compound, system, method, remark, isotropic ⁶⁹Ga hyperfine coupling a [MHz], axial ⁶⁹Ga hyperfine coupling b (A∥ = a + 2b) [MHz]
wurtzite gallium nitride, "Al–Ca defect pair (Al(Ga)–Ca(Ga)), charge +1, spin 1, about C1 symmetry, nucleus: Ga with 4 N at 1.93 to 1.96 Å, 1.96 Å from the atom with the most spin", PBEsol on HSE06 geometries, the isotropic part lacks core polarization, -28.5, 1.11